Relaxed structures from a DFT study of interstitial H near the interface of Al2O3 on In-terminated InP(001)

They can include metastable forms and reference structures, such as a clean host or a free molecule. Learned potentials proposed many of the starting structures, and made any amorphous part.

A periodic cell (Al116H5In112O196P96, charge -1), relaxed in HSE06:
525
Lattice="11.8136 11.8136 0 -11.8136 11.8136 0 0.3338 0.4991 31.6408" pbc="T T T"
In -5.398 5.716 0.024
In -5.32 17.454 -0.001
O -3.954 10.837 0.118
O 7.863 10.822 0.106
In -11.299 11.944 0.08
In 0.464 11.936 0.084
In -2.844 3.064 0.157
In -0.345 6.32 0.182
In 2.727 15.12 0.221
In -0.338 18.17 0.178
In 2.749 3.35 0.255
In -5.791 11.832 0.423
In 6.061 11.838 0.435
In -2.72 14.77 0.356
In -2.928 9.213 0.913
In 8.907 9.226 0.912
In -8.883 9.086 0.993
In 2.913 9.101 0.98
P 4.495 4.798 1.564
H -1.69 13.617 1.627
P 4.498 16.559 1.569
P -1.539 4.651 1.706
P -4.61 13.638 1.689
P 7.404 13.585 1.708
P -1.537 16.592 1.738
P 1.539 1.72 1.825
P 1.346 7.426 1.85
P -4.531 7.482 1.794
P 7.295 7.486 1.766
P -1.161 10.702 1.844
P 1.528 13.525 1.814
P 10.627 10.774 1.871
P 1.357 19.242 1.857
P 4.529 10.639 2.045
P -7.283 10.617 2.053
In -2.726 12.355 2.942
In -0.059 15.01 3.123
In 5.884 15.086 3.15
In 0.002 3.202 3.189
In 3.043 6.098 3.226
In 8.956 12.122 3.212
In -6.025 15.098 3.178
In 3.054 17.892 3.235
In -2.98 6.099 3.26
In 0.031 9.091 3.338
In -2.988 17.961 3.293
In 0.037 20.929 3.328
In -5.819 9.031 3.413
In 5.961 8.991 3.358
In -8.844 12.144 3.385
In 2.954 12.158 3.379
P -4.247 10.653 4.598
P -4.446 4.644 4.746
P 1.528 4.635 4.696
P -1.477 7.582 4.738
P 7.482 10.575 4.691
P 1.52 16.431 4.669
P -4.463 16.461 4.734
P -1.456 1.782 4.754
P -7.394 7.599 4.788
P 4.41 7.599 4.793
P -10.275 10.57 4.803
P 1.533 10.572 4.796
P -7.322 13.59 4.79
P -1.45 13.615 4.766
P 4.519 13.598 4.751
P -1.462 19.427 4.755
In -5.785 12.018 6.126
In 0.018 0.26 6.198
In -2.942 3.212 6.23
In 2.971 3.199 6.239
In -5.881 6.139 6.231
In 0.054 6.132 6.174
In 5.932 6.131 6.23
In -2.934 9.14 6.161
In 8.911 9.113 6.221
In 0.005 12.079 6.189
In 5.982 12.05 6.171
In -2.953 15.028 6.22
In 2.98 15.025 6.207
In 0.073 17.935 6.158
In -8.815 9.106 6.274
In 2.988 9.116 6.27
P 1.5 1.716 7.702
P -1.433 4.68 7.685
P 4.452 4.671 7.713
P -4.39 7.646 7.668
P 1.5 7.614 7.698
P 7.414 7.637 7.686
P -7.301 10.603 7.675
P -1.445 10.577 7.675
P 4.498 10.599 7.693
P 10.376 10.591 7.696
P -4.397 13.517 7.692
P 1.514 13.532 7.681
P 7.423 13.52 7.703
P -1.434 16.5 7.671
P 4.457 16.481 7.705
P 1.502 19.424 7.696
In -2.905 6.176 9.138
In 0.02 9.105 9.149
In -8.807 12.055 9.146
In 0.033 15.011 9.144
In -2.9 17.98 9.142
In 0.028 3.197 9.167
In 2.985 6.151 9.169
In -5.862 9.107 9.156
In 5.948 9.107 9.169
In -2.906 12.052 9.155
In 2.993 12.065 9.153
In 8.906 12.055 9.175
In -5.868 15.002 9.155
In 5.944 15.01 9.161
In 2.99 17.961 9.164
In 0.03 20.913 9.156
P -4.378 4.693 10.62
P 1.495 4.692 10.643
P -7.328 7.608 10.637
P -1.43 7.622 10.65
P 4.481 7.608 10.644
P -4.38 10.573 10.641
P 1.496 10.587 10.625
P -7.35 13.541 10.639
P -1.424 13.525 10.64
P 4.464 13.542 10.64
P -4.38 16.501 10.619
P 1.495 16.503 10.635
P 1.503 22.401 10.626
P -1.428 1.712 10.657
P 7.43 10.572 10.65
P -1.43 19.436 10.651
In -2.895 3.228 12.089
In 2.978 3.214 12.086
In 5.978 6.149 12.13
In -5.835 6.154 12.13
In 0.036 6.154 12.148
In -2.916 9.087 12.111
In 2.955 9.074 12.058
In 8.899 9.084 12.115
In 0.035 12.049 12.141
In 11.854 12.046 12.145
In -5.839 12.082 12.09
In 5.971 12.085 12.097
In -2.891 15.035 12.08
In 2.975 15.03 12.085
In 0.038 17.964 12.144
In 2.96 20.884 12.055
P -7.358 10.552 13.469
P 4.453 10.552 13.472
P 1.494 1.782 13.588
P -1.425 4.656 13.628
P 4.475 4.659 13.576
P -4.328 7.591 13.639
P 1.51 7.647 13.624
P 7.484 7.589 13.639
P -1.471 10.559 13.609
P 10.343 10.559 13.611
P -4.362 13.585 13.557
P 1.493 13.595 13.585
P 7.45 13.586 13.562
P -1.426 16.467 13.623
P 4.475 16.473 13.574
P 1.511 19.459 13.62
In -8.787 12.064 14.907
In 3.024 12.066 14.908
In 2.995 6.12 15.039
In -5.839 9.173 14.955
In 5.973 9.171 14.956
In 2.994 17.933 15.037
In -0.052 9.045 15.11
In -2.913 12.11 15.051
In 8.901 12.11 15.053
In -5.877 14.994 15.06
In 5.934 14.997 15.062
In -0.051 20.856 15.108
In 0.02 3.202 15.161
In -2.865 6.087 15.166
In 0.019 15.016 15.157
In -2.866 17.896 15.162
P 4.598 7.588 16.435
P 1.4 10.751 16.376
P -7.176 13.288 16.447
P 4.637 13.288 16.446
P 4.598 19.402 16.431
P 1.4 22.564 16.374
P -4.551 10.773 16.458
P 7.264 10.771 16.458
P 1.556 4.699 16.59
P -1.425 13.471 16.633
P 10.39 13.471 16.636
P -4.395 16.396 16.628
P 7.418 16.398 16.629
P 1.556 16.512 16.586
P -1.324 7.46 16.73
P -1.325 19.272 16.726
In 2.952 9.115 17.439
In 2.95 20.927 17.436
In -3.017 9.117 17.525
In 8.798 9.115 17.525
In -8.779 14.744 17.653
In 3.036 14.745 17.65
In -5.509 6.435 17.959
In 6.306 6.433 17.962
In -2.999 14.79 18.15
In 0.3 0.451 18.166
In 0.297 12.265 18.165
In 8.814 14.792 18.151
O 1.483 7.947 18.365
O 1.48 19.76 18.36
In 0.472 6.162 18.462
In -5.78 12.154 18.457
In 6.036 12.153 18.456
In 0.468 17.974 18.456
O -4.534 8.108 18.589
O 7.283 8.105 18.59
O 1.489 2.031 18.777
O 1.49 13.846 18.77
O -4.061 13.209 19.14
O 7.755 13.208 19.141
O -7.408 15.12 19.16
O 4.411 15.117 19.155
H -2.237 4.036 19.283
O -9.132 10.123 19.301
O 2.686 10.122 19.306
O -3.196 10.218 19.348
O 8.617 10.218 19.348
H -2.236 15.851 19.279
O 3.338 5.971 19.682
O 3.34 17.782 19.674
Al 1.307 20.805 19.747
Al 1.312 8.991 19.753
O -6.186 10.247 19.809
O 5.631 10.244 19.811
O -7.51 12.48 19.751
O 4.309 12.477 19.752
O 0.663 4.585 19.908
Al -4.686 9.285 19.916
Al 7.129 9.282 19.916
O 0.663 16.4 19.902
Al 4.558 4.806 20.007
O -0.388 9.341 20.015
Al 4.561 16.619 20.003
O -5.782 17.626 19.959
O 6.033 17.626 19.955
O -0.393 21.154 20.01
O -0.314 11.788 20.075
O 11.502 11.787 20.078
Al 1.092 2.91 20.241
Al 1.092 14.723 20.234
Al -1.729 10.64 20.324
Al 10.083 10.641 20.325
Al -7.849 10.831 20.321
Al 3.969 10.828 20.324
O -0.12 6.928 20.619
O -0.124 18.742 20.617
Al -7.466 14.029 20.745
Al 4.353 14.029 20.742
O -0.433 2.455 21.01
Al -3.885 13.219 20.953
Al 7.932 13.22 20.955
O -0.434 14.269 20.998
O 2.242 8.308 21.106
O -5.597 13.978 21.118
O 6.222 13.981 21.12
Al 3.042 18.595 21.148
O 2.238 20.122 21.098
O 2.562 2.916 21.232
Al 3.044 6.782 21.158
O 2.564 14.728 21.223
O -2.321 12.245 21.329
O 9.495 12.246 21.331
Al 0.396 5.48 21.396
O -4.689 8.212 21.375
O 7.124 8.212 21.376
Al 0.393 17.293 21.39
Al -5.653 6.694 21.53
Al 6.162 6.694 21.535
Al -0.871 8.322 21.501
Al -0.874 20.135 21.498
O -2.278 9.517 21.593
O -7.098 15.809 21.59
O 4.716 15.808 21.586
O -2.279 21.333 21.595
O -3.315 14.857 21.689
O 8.502 14.857 21.695
Al -0.476 12.6 21.794
Al 11.34 12.597 21.793
O -8.664 10.632 21.979
O 3.156 10.628 21.985
Al -1.589 3.239 22.139
O 2.061 5.624 22.137
O 4.503 6.882 22.142
O -4.545 11.942 22.131
O 7.272 11.946 22.136
Al -1.591 15.051 22.127
Al -5.157 15.467 22.122
Al 6.661 15.468 22.123
O 2.059 17.439 22.129
O 4.5 18.695 22.132
O -7.573 12.96 22.337
O 4.247 12.961 22.334
O -0.935 4.872 22.404
O -0.938 16.684 22.399
O -10.608 12.702 22.548
O 1.21 12.698 22.538
O -4.933 17.232 22.548
O 6.879 17.234 22.544
Al 3.022 4.057 22.598
O -1.979 7.369 22.634
Al 2.131 9.236 22.631
Al 3.021 15.871 22.588
O -1.984 19.182 22.63
Al 2.129 21.052 22.621
Al -3.375 8.546 22.673
O 0.314 9.028 22.685
Al -3.377 20.361 22.675
O 0.312 20.844 22.681
Al -5.898 12.864 22.806
Al 5.92 12.866 22.811
Al -2.896 11.5 23.001
Al 8.918 11.503 23.007
Al -8.996 12.115 22.996
Al 2.823 12.117 22.987
O -0.999 11.433 23.187
O 10.814 11.439 23.19
O -0.88 14.085 23.433
O -0.881 2.284 23.453
O -5.355 14.464 23.563
O 6.462 14.466 23.567
Al -1.614 6.007 23.659
Al -1.619 17.819 23.654
O 1.57 3.704 23.773
O 2.854 8.078 23.788
O -3.309 9.961 23.845
O 8.502 9.962 23.848
O 1.567 15.516 23.756
O 2.856 19.9 23.776
O 4.107 4.729 23.876
Al 0.99 13.829 23.946
O 4.102 16.543 23.868
Al 0.987 2.019 23.958
Al 3.784 6.541 23.984
O -4.243 7.688 24.017
Al -0.077 10.199 23.977
Al 3.778 18.357 23.973
O -4.246 19.501 24.018
Al -0.076 22.016 23.973
O -3.032 12.904 24.146
Al -4.637 6.001 24.244
O 1.754 10.305 24.232
O 8.784 12.906 24.158
Al -4.632 17.811 24.25
O 1.754 22.126 24.224
O -2.936 5.179 24.448
O -9.068 13.023 24.542
O 2.751 13.022 24.533
O -2.935 16.995 24.454
O -0.139 6.333 24.606
O -5.71 12.226 24.575
O 6.111 12.227 24.581
O -0.145 18.155 24.596
Al -4.533 13.53 24.787
Al 7.282 13.533 24.795
Al 1.143 5.082 24.881
O 5.275 6.826 24.875
Al 1.135 16.901 24.858
O 5.275 18.643 24.857
Al -1.58 13.445 25.103
Al 10.232 13.454 25.117
Al 2.365 20.765 25.241
Al -3.675 8.944 25.284
Al 2.365 8.947 25.252
Al 8.136 8.943 25.287
O 0.204 1.42 25.418
O 2.58 5.929 25.396
O -0.854 9.548 25.411
O 0.206 13.214 25.397
Al -6.826 16.362 25.401
Al 4.985 16.359 25.388
O -5.084 16.56 25.419
O 6.726 16.561 25.412
O 2.568 17.755 25.372
O -0.854 21.371 25.409
O -5.489 9.558 25.581
O 6.324 9.554 25.594
O -2.404 7.574 25.753
O -2.409 19.393 25.759
Al -3.356 4.127 25.91
Al -0.487 7.75 25.88
Al -3.353 15.933 25.919
Al -0.492 19.569 25.876
O -1.652 3.324 25.99
O -1.65 15.128 25.968
Al 5.377 8.149 26.072
Al -6.438 8.154 26.052
Al -5.775 11.235 26.053
Al 6.048 11.235 26.061
Al -8.165 13.205 26.066
Al 3.653 13.2 26.056
O -7.249 14.771 26.137
O 4.566 14.769 26.125
O -4.033 14.294 26.225
O 7.782 14.302 26.234
O 1.21 8.295 26.381
O 3.695 8.734 26.365
O 1.001 16.086 26.436
O 1.208 20.121 26.372
O 3.695 20.55 26.354
O 1.005 4.273 26.465
O -2.122 12.267 26.484
O 9.69 12.281 26.503
O -7.284 11.81 26.736
O 4.539 11.813 26.735
O -3.256 9.714 26.886
O 8.558 9.723 26.884
Al -1.578 10.511 26.886
Al 10.236 10.518 26.882
Al 0.715 0.978 27.004
O 4.479 5.312 27.029
Al 0.716 12.777 26.985
O 4.459 17.132 27.002
Al 2.576 16.893 27.135
Al 2.593 5.075 27.158
O -0.753 6.532 27.213
Al -2.518 6.644 27.243
O -5.285 7.446 27.245
O 0.219 11.162 27.229
Al -0.437 15.402 27.235
O -0.751 18.355 27.207
Al -2.517 18.451 27.247
O 0.22 22.99 27.239
Al -0.438 3.594 27.255
O 6.543 7.443 27.255
O 2.356 13.239 27.295
O -9.458 13.251 27.31
O -3.21 5.053 27.446
O -4.917 12.077 27.398
O 6.902 12.082 27.412
O -3.19 16.853 27.458
Al -3.424 13.086 27.58
Al 8.386 13.107 27.602
Al 2.565 19.894 27.742
Al 2.577 8.076 27.755
Al -7.018 15.448 27.905
Al 4.771 15.455 27.886
O -0.302 13.803 28.018
O -0.31 1.996 28.051
O 1.903 6.418 28.116
O 1.895 18.236 28.099
Al -4.181 8.866 28.25
Al 7.641 8.862 28.249
Al 5.55 6.309 28.284
O 3.034 15.6 28.349
Al 5.518 18.137 28.265
O 3.052 3.785 28.376
O -1.028 9.43 28.423
O -1.023 21.249 28.407
O 4.142 7.532 28.54
Al -6.457 12.158 28.53
Al 5.357 12.173 28.534
O 4.123 19.354 28.534
Al 0.25 6.136 28.573
O -5.754 9.672 28.615
O 6.074 9.662 28.641
O -6.956 13.876 28.629
O 4.851 13.888 28.62
O 6.116 16.44 28.638
Al 0.246 17.949 28.568
O -2.999 7.481 28.659
O -3.253 14.472 28.716
O -5.656 16.421 28.655
O -2.99 19.295 28.663
O -0.161 4.432 28.832
O 1.977 9.522 28.844
Al 0.385 10.371 28.77
O 8.509 14.502 28.752
O -0.148 16.244 28.803
O 1.976 21.337 28.846
Al 0.387 22.185 28.771
Al -8.775 13.735 28.944
Al 3.032 13.73 28.928
Al 7.84 16.076 28.919
O -2.624 12.116 29.032
Al -3.92 16.04 28.958
O 9.188 12.15 29.055
O -8.153 11.938 29.329
O 3.669 11.938 29.318
Al 10.649 13.037 29.431
Al -1.182 13.053 29.396
Al -6.668 8.547 29.563
Al 5.159 8.531 29.584
Al -1.831 8.406 29.677
O 8.466 9.56 29.74
Al -1.819 20.233 29.667
O -0.346 7.126 29.82
O -3.366 9.551 29.755
O -0.355 18.937 29.814
O -5.736 7.082 29.939
O -0.04 11.722 29.882
O -0.037 23.523 29.905
O 6.091 7.061 29.957
Al -8.812 10.498 29.965
Al 3.005 10.501 29.957
Al -3.791 11.216 30.001
Al 8.016 11.215 29.99
O -5.397 12.014 30.015
O 6.419 12.036 30.023
O 1.706 2.142 30.14
O 1.73 13.968 30.137
Al 0.55 3.492 30.191
Al 0.55 15.302 30.166
O -3.735 4.83 30.631
O -0.935 2.496 30.729
O -7.669 9.364 30.707
O 4.143 9.363 30.707
O -0.914 14.31 30.667
O -3.666 16.572 30.675
H -7.582 14.863 30.86
H 4.276 14.882 30.854
O 1.26 4.733 31.213
O 1.258 16.543 31.197
O -1.503 8.417 31.432
O -9.71 10.837 31.427
O 2.101 10.848 31.412
O -1.442 20.31 31.411
